DFT results

NaBa₂VO₅ (P2₁/m, no. 11)
functional: r²SCANh
magnetic moment: 0.00 μB per atom